DFT results

Within PBEsol, Rh_5 on TiN(111) whose next N layer is fully replaced by NH (most stable cluster geometry obtained, surface reaction not included) (remark: the same calculation in r2SCAN+rVV10 missed its lab check; rests on an intact structure that is metastable against reacting with the surface; an idealized termination) is found to have a binding energy per atom relative to isolated adatoms (positive = bound) of 0.45 eV, a dissociation energy for loss of one atom as an isolated adatom of 1.09 eV, a formation energy per atom relative to the bulk metal of 2.58 eV and a cluster binding energy per atom with respect to atoms in vacuum (> 0 if bound) of 4.09 eV.
Within rev-vdW-DF2, a 4-atom Mo cluster adsorbed on Si(111) whose top Si atoms each carry one CH3 (most stable cluster geometry obtained, surface reaction not included) (remark: the same calculation in r2SCAN+rVV10 missed its lab check; an atom lies within the surface; includes the cost of raising sunken adatoms to the surface; rests on an intact structure that is metastable against reacting with the surface) is found to have a binding energy per atom relative to isolated adatoms (positive = bound) of 0.57 eV and a dissociation energy for loss of one atom as an isolated adatom of 2.18 eV.
Within r2SCAN+rVV10, a 3-atom Ru cluster on Cu(111) (lowest form found, unreacted with the surface) (remark: this method missed its lab check) is found to have a binding energy per atom relative to isolated adatoms (positive = bound) of 1.06 eV, a dissociation energy for loss of one atom as an isolated adatom of 1.83 eV, a formation energy per atom relative to the bulk metal of 2.15 eV and a cluster binding energy per atom with respect to atoms in vacuum (> 0 if bound) of 4.52 eV.
Within rev-vdW-DF2, Co_5 on the α-cristobalite SiO2(101) surface, surface F concentration 4.9 nm⁻² (most stable cluster geometry obtained, surface reaction not included) (remark: the same calculation in r2SCAN+rVV10 missed its lab check; rests on an intact structure that is metastable against reacting with the surface; a cluster changed between flat and heaped in this method; the flat form isn't level) is found to have a binding energy per atom relative to isolated adatoms (positive = bound) of 2.45 eV, a dissociation energy for loss of one atom as an isolated adatom of 3.40 eV, a formation energy per atom relative to the bulk metal of 2.58 eV, a cluster binding energy per atom with respect to atoms in vacuum (> 0 if bound) of 2.59 eV and a splitting energy into 3-atom + 2-atom adsorbed clusters of 3.53 eV.
Mn_2/AlN(10-10) (clean surface) (most stable cluster geometry obtained, surface reaction not included) was studied in r2SCAN+rVV10 (remark: this method missed its lab check; the program warned about an electronic state), where its binding energy per atom relative to isolated adatoms (positive = bound) equals 0.27 eV, its dissociation energy for loss of one atom as an isolated adatom equals 0.53 eV and its cluster binding energy per atom with respect to atoms in vacuum (> 0 if bound) equals 2.53 eV.
Within PBEsol, a 3-atom Ru cluster on bare Ge(100), with buckled dimers (p(2×2)) (lowest form found, including any reaction with the surface) (remark: the same calculation in r2SCAN+rVV10 missed its lab check; an atom lies within the surface; may include a change of the surface itself; it reacts with the surface, and a lower structure may well be missing) is found to have a binding energy per atom relative to isolated adatoms (positive = bound) of 1.78 eV.
Ti_5 on monolayer h-BN (most stable cluster geometry obtained, surface reaction not included) was studied in rev-vdW-DF2 (remark: the same calculation in r2SCAN+rVV10 missed its lab check), where its binding energy per atom relative to isolated adatoms (positive = bound) equals 2.27 eV, its dissociation energy for loss of one atom as an isolated adatom equals 2.90 eV, its formation energy per atom relative to the bulk metal equals 2.19 eV, its cluster binding energy per atom with respect to atoms in vacuum (> 0 if bound) equals 3.19 eV and its splitting energy into 3-atom + 2-atom adsorbed clusters equals 3.16 eV.
Within r2SCAN+rVV10, Bi_3 cluster on 1L-WSe2 (most stable cluster geometry obtained, surface reaction not included) (remark: this method missed its lab check) is found to have a binding energy per atom relative to isolated adatoms (positive = bound) of 1.40 eV, a dissociation energy for loss of one atom as an isolated adatom of 2.15 eV and a cluster binding energy per atom with respect to atoms in vacuum (> 0 if bound) of 1.69 eV.
Ag_3/TiC(100) (clean surface) (most stable cluster geometry obtained, surface reaction not included) was studied in RPBE (remark: the same calculation in r2SCAN+rVV10 missed its lab check), where its binding energy per atom relative to isolated adatoms (positive = bound) equals 0.50 eV, its dissociation energy for loss of one atom as an isolated adatom equals 1.15 eV, its formation energy per atom relative to the bulk metal equals 0.49 eV and its cluster binding energy per atom with respect to atoms in vacuum (> 0 if bound) equals 1.53 eV.
Ti_6/TaC(100) (clean surface) (most stable cluster geometry obtained, surface reaction not included) was studied in RPBE (remark: the same calculation in r2SCAN+rVV10 missed its lab check; its magnetic state differs between methods), where its binding energy per atom relative to isolated adatoms (positive = bound) equals 0.98 eV, its dissociation energy for loss of one atom as an isolated adatom equals 1.38 eV, its formation energy per atom relative to the bulk metal equals 0.48 eV, its cluster binding energy per atom with respect to atoms in vacuum (> 0 if bound) equals 4.33 eV, its splitting energy into 4-atom + 2-atom adsorbed clusters equals 1.20 eV and its splitting energy into 3-atom + 3-atom adsorbed clusters equals 2.10 eV.
a 3-atom Al cluster on monolayer 1T-PtSe2 (lowest form found, unreacted with the surface) was studied in PBEsol (remark: the same calculation in r2SCAN+rVV10 missed its lab check; rests on an intact structure that is metastable against reacting with the surface; the flat form isn't level), where its binding energy per atom relative to isolated adatoms (positive = bound) equals 0.25 eV, its dissociation energy for loss of one atom as an isolated adatom equals 0.57 eV, its formation energy per atom relative to the bulk metal equals 1.31 eV and its cluster binding energy per atom with respect to atoms in vacuum (> 0 if bound) equals 2.50 eV.
Au_3 cluster on 1L-MoS2 (most stable cluster geometry obtained, surface reaction not included) was studied in r2SCAN+rVV10 (remark: this method missed its lab check), where its binding energy per atom relative to isolated adatoms (positive = bound) equals 1.06 eV, its dissociation energy for loss of one atom as an isolated adatom equals 1.25 eV, its formation energy per atom relative to the bulk metal equals 1.72 eV and its cluster binding energy per atom with respect to atoms in vacuum (> 0 if bound) equals 2.10 eV.
a 6-atom W cluster on the bare m-HfO2(-111) surface (most stable cluster geometry obtained, surface reaction not included) was studied in rev-vdW-DF2 (remark: the same calculation in r2SCAN+rVV10 missed its lab check; rests on an intact structure that is metastable against reacting with the surface; the program warned about an electronic state), where its binding energy per atom relative to isolated adatoms (positive = bound) equals 3.40 eV, its dissociation energy for loss of one atom as an isolated adatom equals 4.03 eV, its splitting energy into 4-atom + 2-atom adsorbed clusters equals 4.52 eV and its splitting energy into 3-atom + 3-atom adsorbed clusters equals 5.22 eV.
Ru_5/IrO2(110) (clean surface) (most stable cluster geometry obtained, surface reaction not included) was studied in PBEsol (remark: the same calculation in r2SCAN+rVV10 missed its lab check; may include a change of the surface itself; the thin slab distorts), where its binding energy per atom relative to isolated adatoms (positive = bound) equals 1.46 eV, its dissociation energy for loss of one atom as an isolated adatom equals 1.62 eV, its formation energy per atom relative to the bulk metal equals 1.52 eV, its cluster binding energy per atom with respect to atoms in vacuum (> 0 if bound) equals 6.24 eV and its splitting energy into 3-atom + 2-atom adsorbed clusters equals 2.43 eV.
Within r2SCAN+rVV10, 5-atom Rh cluster on the Pt(111) surface (most stable cluster geometry obtained, surface reaction not included) (remark: this method missed its lab check; includes a change of the slab's own moment; the program warned about an electronic state) is found to have a binding energy per atom relative to isolated adatoms (positive = bound) of 0.70 eV, a dissociation energy for loss of one atom as an isolated adatom of 1.02 eV, a formation energy per atom relative to the bulk metal of 0.93 eV, a cluster binding energy per atom with respect to atoms in vacuum (> 0 if bound) of 4.86 eV and a splitting energy into 3-atom + 2-atom adsorbed clusters of 1.13 eV.
a 2-atom nickel cluster supported on bare β-Mo2N(001) (most stable cluster geometry obtained, surface reaction not included) was studied in r2SCAN+rVV10 (remark: this method missed its lab check; the slab's magnetism may be an artefact), where its binding energy per atom relative to isolated adatoms (positive = bound) equals -0.08 eV, its dissociation energy for loss of one atom as an isolated adatom equals -0.16 eV, its formation energy per atom relative to the bulk metal equals 0.87 eV and its cluster binding energy per atom with respect to atoms in vacuum (> 0 if bound) equals 3.97 eV.
Within RPBE, a cluster of 3 Pd atoms on the clean Ta termination of θ-TaN(0001) (most stable cluster geometry obtained, surface reaction not included) (remark: the same calculation in r2SCAN+rVV10 missed its lab check) is found to have a binding energy per atom relative to isolated adatoms (positive = bound) of -0.03 eV, a dissociation energy for loss of one atom as an isolated adatom of -0.01 eV and a cluster binding energy per atom with respect to atoms in vacuum (> 0 if bound) of 4.31 eV.
Within RPBE, a 5-atom Rh cluster on bare W-terminated WC(0001) (most stable cluster geometry obtained, surface reaction not included) (remark: the same calculation in r2SCAN+rVV10 missed its lab check; a larger cell may hold a lower, longer shape) is found to have a binding energy per atom relative to isolated adatoms (positive = bound) of 0.18 eV, a dissociation energy for loss of one atom as an isolated adatom of 0.22 eV, a formation energy per atom relative to the bulk metal of -0.53 eV, a cluster binding energy per atom with respect to atoms in vacuum (> 0 if bound) of 5.52 eV and a splitting energy into 3-atom + 2-atom adsorbed clusters of 0.45 eV.
Within PBEsol, Ni_5 cluster on hydroxylated α-Al2O3(0001) with 15.3 bridging OH groups per nm² (most stable cluster geometry obtained, surface reaction not included) (remark: the same calculation in r2SCAN+rVV10 missed its lab check; may include a change of the surface itself; a much lower form may have been missed; a cluster changed between flat and heaped in this method; the flat form isn't level) is found to have a binding energy per atom relative to isolated adatoms (positive = bound) of 1.66 eV, a dissociation energy for loss of one atom as an isolated adatom of 2.15 eV, a formation energy per atom relative to the bulk metal of 2.30 eV, a cluster binding energy per atom with respect to atoms in vacuum (> 0 if bound) of 3.16 eV and a splitting energy into 3-atom + 2-atom adsorbed clusters of 2.75 eV.
Ag2 adsorbed on clean wurtzite ZnO(10-10) (most stable cluster geometry obtained, surface reaction not included) was studied in HSE06+D3(BJ)//r2SCAN+rVV10 (remark: the same calculation in r2SCAN+rVV10 missed its lab check), where its binding energy per atom relative to isolated adatoms (positive = bound) equals 0.77 eV, its dissociation energy for loss of one atom as an isolated adatom equals 1.53 eV and its cluster binding energy per atom with respect to atoms in vacuum (> 0 if bound) equals 1.89 eV.
Within PBEsol, a 2-atom Ru cluster on W(110) (lowest form found, unreacted with the surface) (remark: the same calculation in r2SCAN+rVV10 missed its lab check) is found to have a binding energy per atom relative to isolated adatoms (positive = bound) of -0.03 eV, a dissociation energy for loss of one atom as an isolated adatom of -0.06 eV, a formation energy per atom relative to the bulk metal of 0.27 eV and a cluster binding energy per atom with respect to atoms in vacuum (> 0 if bound) of 7.50 eV.
Within HSE06+D3(BJ)//r2SCAN+rVV10, a 2-atom Cu cluster on bare β-Si3N4(0001) (lowest form found, unreacted with the surface) (remark: the same calculation in r2SCAN+rVV10 missed its lab check; the surface is metastable, as it has a lower form) is found to have a binding energy per atom relative to isolated adatoms (positive = bound) of 0.09 eV, a dissociation energy for loss of one atom as an isolated adatom of 0.17 eV and a cluster binding energy per atom with respect to atoms in vacuum (> 0 if bound) of 3.30 eV.
Within RPBE, 6-atom Ag cluster on the Ti(0001) surface (most stable cluster geometry obtained, surface reaction not included) (remark: the same calculation in r2SCAN+rVV10 missed its lab check; a larger cell may hold a lower, longer shape; the slab's magnetism may be an artefact) is found to have a binding energy per atom relative to isolated adatoms (positive = bound) of 0.06 eV, a dissociation energy for loss of one atom as an isolated adatom of 0.11 eV, a formation energy per atom relative to the bulk metal of -0.45 eV, a cluster binding energy per atom with respect to atoms in vacuum (> 0 if bound) of 2.47 eV, a splitting energy into 4-atom + 2-atom adsorbed clusters of 0.10 eV and a splitting energy into 3-atom + 3-atom adsorbed clusters of 0.03 eV.
a supported Pt_3 cluster on SiC(0001) (4H polytype, one terminal H on every top Si site) (lowest-energy configuration found, surface reaction allowed) was studied in PBEsol (remark: the same calculation in r2SCAN+rVV10 missed its lab check; it reacts with the surface, and a lower structure may well be missing), where its binding energy per atom relative to isolated adatoms (positive = bound) equals 0.71 eV and its formation energy per atom relative to the bulk metal equals 0.94 eV.